First-principles data

With ωB97M(2) with measured sublimation enthalpies and rev-vdW-DF2's formation energy of the solid, we obtain for the reaction Ni(iPr-amd)2(g) + 2 SiH4(g) → NiSi2(s) + 2 CH3CH(CH3)NCHCH3(g) + 2 CH3CN(g) + C2H2(g) + 6 H2(g) (iPr-amd: N,N'-diisopropylacetamidinate) (remark: the same calculation in ωB97M-V missed its lab check) a ΔH_rxn(298 K) of 3.13 eV. Calculations on an N atom (bonded to 3 Si at 1.66 to 1.93 Å; 3.6 Å from the defect's centre; 4.0 Å into the amorphous Si3N4 from the other interface) at a Si dangling bond (backed by three N) with Sb in place of the Si (charge -2; 6.5 Å into the amorphous Si3N4 from the interface) in a stack of SiO2 film on Si3N4 with hybrid DFT (HSE06) (remark: one small model of the interface; the defect has rebonded away from its first site) yield a net charge on N from ground-state IAO population analysis of -1.16 e. With LC-ωPBE-D3(BJ)/SMD//B3LYP-D4 with no outer waters and a literature proton hydration energy, we obtain for the aqueous equilibrium [Ga(C2H3N3)2(H2O)4]³⁺ ⇌ [Ga(C2H3N3)2(OH)(H2O)3]²⁺ + H⁺ (ligand, in any protonation state: 1,2,4-triazole) (remark: the same calculation in ωB97M-V/SMD missed its lab check; the method's mean absolute error on like measurements is 4.1 log units) an acid dissociation constant (pKa) at 25 °C of -0.1. With DFT (r2SCAN), we obtain for a Si vacancy near the interface of HfO2/SiO2 on Si0.75Ge0.25(001) strained to Si (1.6 Å into the Si0.75Ge0.25 from interface 4, the lower (001) face of Si0.75Ge0.25 against SiO2, at a site bonded to 4 Si) (remark: one site in one model; one charge is only metastable; the defect moves or rebonds away from this site; includes a wider rearrangement of the stack; not converged with the cell's size; the same calculation in HSE06 missed its lab check) a +2/0 trap level above the Si0.75Ge0.25 valence band edge of -0.97 eV and a +1/0 trap level above the Si0.75Ge0.25 valence band edge of -0.68 eV. Calculations on an O atom (bonded to 2 In and 1 Ga; to 1 In and 2 Ga without the defect; 3.31 Å from the defect) at interstitial H (charge -1; as a hydroxyl; nearest metals Ga at 2.5 Å, Ga at 2.5 Å, In at 2.6 Å, In at 2.7 Å and In at 2.8 Å) in amorphous indium gallium zinc oxide with an atomic ratio of In:Ga:Zn = 4:1:1 with DFT (r2SCAN) (remark: not checked against measurements; a learned potential made the glass; the structure isn't a minimum in HSE06; metals trap two of the electrons, and in HSE06 such forms are almost never as stable as charge +1; without the cell's charged background, about 0.2 eV higher per unit of positive charge; with the core hole its sign may differ) yield an initial-state oxygen 1s core-electron binding energy minus its mean value in the film without defects of 0.21 eV and an initial-state O 1s core-level shift (CLS) from the same atom's binding energy in the pristine structure of 0.28 eV. With HSE06 (relaxed in HSE06), we obtain for oxygen interstitial (O_i) in amorphous In-Zn oxide with In:Zn = 5:1 (site where the 0 charge state forms a peroxide anion, each O coordinated to two In, at 2.12 and 2.19 Å for one O and 2.18 and 2.42 Å for the other) (remark: a learned potential made the glass; not checked against measurements, and a related check on crystals missed; one site in one model) an effective electron–electron correlation energy U of -1.16 eV. Calculations on a magnesium atom occupying a zirconium lattice site paired with a carbon atom occupying an oxygen lattice site (MgZr–CO) in monoclinic ZrO2 (space group P2_1/c) (charge 0, spin 1, on the O site with 3 Zr at a mean 2.09 Å, about C1 symmetry, nucleus: Mg with 6 O at 2.00 to 2.34 Å and 1 C at 2.40 Å, part of the defect, 2.4 Å from the atom with the most spin) with r2SCAN on HSE06 geometries yield a Voronoi spin population of the atom of 0.021 electrons. With r2SCAN+rVV10, we obtain for the reaction O-AlMe(OiPr)* + N2H4 → O-Al(OiPr)(NHNH2)* + CH4 (co-reactant's ligand exchange; following O-H* + AlMe2(OiPr) → O-AlMe(OiPr)* + CH4; the grafted Al is bonded to one O and one OH of the surface) on α-cristobalite SiO2(101) at a hydroxyl coverage of 4.9 nm⁻² (one OH per silanol Si) (periodic cell with a 1.63 nm² cross section) a d(Al–N) of the new bond in the product of 1.80 Å. With r2SCAN+rVV10//rev-vdW-DF2, we obtain for AlHCl on Al-terminated NiAl(100) (remark: the same calculation in rev-vdW-DF2 missed its lab check) an E_form (ref. Al(s), HCl(g)) of -2.62 eV. With optB88-vdW//rev-vdW-DF2, we obtain for the reaction HCHO* → HCO* + H* on Al/Cu-terminated θ-CuAl2(101) (remark: the same calculation in rev-vdW-DF2 missed its lab check) an activation barrier relative to the adsorbed reactant of 1.13 eV and a TS energy vs. gas-phase reactant of -0.55 eV. With harmonic transition-state theory on RPBE//rev-vdW-DF2, we obtain for the reaction Mo(N(CH3)2)4* → Mo(N(CH3)2)3* + N(CH3)2* on Mo(110) precovered with 5.7 CH3 per nm² (1.75 nm² cell) (remark: any barrier to entering the layer is left out; may be too fast, as any rise to the separated fragments isn't counted) a log10 of the unblocked reaction probability per gas-surface encounter at 300 °C (no blocking by the layer) of -47.4. With RPBE//rev-vdW-DF2, we obtain for CHOH(ads) on Rh(111) precovered with cyclopentadienyl (Cp) groups at 1.3 per nm² (simulation cell of 1.57 nm² in the surface plane) (remark: the same calculation in rev-vdW-DF2 missed its lab check on clean surfaces) a formation energy referenced to gas-phase CH4, H2O and H2 of 1.93 eV. With DD-PBE0 on HSE06 geometries, we obtain for a titanium atom occupying a hafnium lattice site paired with a nitrogen atom occupying an oxygen lattice site (TiHf–NO) in m-HfO2 (charge 0, spin 1/2, on the O site with 3 Hf at a mean 2.08 Å, about C1 symmetry, nucleus: Hf with 6 O at 2.02 to 2.27 Å and 1 N at 2.22 Å, 2.22 Å from the atom with the most spin) (remark: hardly checked against measurements for such a metal; this charge is never the stable one; the isotropic part lacks core polarization) an A_iso(¹⁷⁷Hf) of -15.9 MHz and a ¹⁷⁷Hf anisotropic hyperfine parameter b (A∥ = a + 2b) of -0.54 MHz. With HISS, we obtain for O-deficient site (V_O) with added H close to the a-HfO2/a-Al2O3 interface (5.5 Å deep in a-HfO2, measured from interface 1) (remark: one site in one model; a lower structure may be missing; the passivant doesn't stay bonded at the defect; its depth differs with its charge; not checked against measurements) a detachment energy of hydrogen as a free atom, with the charge state staying at +2 of 1.11 eV. Calculations on an O atom (bonded to 3 In and 1 Ga; 3.29 Å from the defect) at an O vacancy (charge 0; the missing O was bonded to 1 In, 1 Ga and 1 Zn; nearest metals Zn at 1.5 Å, In at 1.6 Å, Ga at 2.6 Å, Ga at 3.3 Å and In at 3.7 Å) in amorphous InGaZnO4 (cooled at 3 K/ps) with HSE06 on r2SCAN geometries (remark: such values missed their lab check; a learned potential made the glass) yield a NQCC C_Q for ¹⁷O of 3.51 MHz. Calculations on a bilayer of α-In2Se3-type In2S3 (fourfold side up) on α-In2Se3-type In2S3 (fourfold side down) sliding from AbBcA BaCcB to AbBcA CbAaC stacking (under -4% biaxial strain, stacking listed bottom to top, anions in uppercase) with r2SCAN+rVV10 (remark: not checked against measurements; a layer's own planes slip at some shifts, so it may keep its form only by symmetry; a change to the β form may be easier than sliding) yield a sliding energy barrier of 15.96 meV per unit cell and an area-normalized sliding barrier of 1.337 meV Å⁻².